{"formula": "wurtzite AlN", "sg": "P63mc", "case": "Cd on Al's site, charge +1, spin 1, about C1 symmetry, nucleus: Al with 4 N at 1.88 to 1.90 Å, 1.9 Å from the atom with the most spin, mean of 2 alike", "xc": "r2SCAN on HSE06 geometries", "quadrupole coupling eQVzz/h of ²⁷Al [MHz]": 4.12, "net spin on the atom (in its Voronoi cell) [electrons]": -0.002}
{"formula": "theta-Al2O3", "case": "hydrogen-hydrogen pair (H_i–H_i), charge -1, spin 1/2, about C1 symmetry, nucleus: Al with 4 O at 1.76 to 1.83 Å and 1 H at 2.00 Å, 2.0 Å from the atom with the most spin", "xc": "r2SCAN on HSE06 geometries", "remark": "this charge is never the stable one", "quadrupole coupling eQVzz/h of ²⁷Al [MHz]": 5.68, "net spin on the atom (in its Voronoi cell) [electrons]": 0.030}